{"compound": "adsorbed ZnCl2 on a hydroxylated wurtzite ZnO(10-10) slab with 3.0 terminal OH, 3.0 bridging OH and 3.0 H2O per square nanometre", "system": "coverage 0.75 per nm², intact", "method": "r²SCAN+rVV10", "remark": "a bond of the surface opens", "closest bonding distance of adsorbate Zn to surface O [angstrom]": 1.99, "minimum H-bond length, surface O-H···Cl (H···acceptor distance) [angstrom]": 2.10, "largest change in Zn-Cl bond length on adsorption [angstrom]": 0.211}
{"compound": "ZnMe2 adsorbed on Si(100)-(2×1), with one OH and one H on each dimer, and every OH on the same side of the row", "system": "coverage 0.85 per nm², intact", "method": "r²SCAN+rVV10", "closest bonding distance of adsorbate Zn to surface O [angstrom]": 2.45, "largest change in Zn-C bond length on adsorption [angstrom]": 0.017}
{"compound": "ZnMe2 adsorbed on bare bixbyite In2O3(111)", "system": "coverage 0.56 per nm², intact", "method": "r²SCAN+rVV10", "remark": "at best metastable, as a reacted form is lower in r2SCAN+rVV10", "closest bonding distance of adsorbate Zn to surface O [angstrom]": 2.07, "largest change in Zn-C bond length on adsorption [angstrom]": 0.114}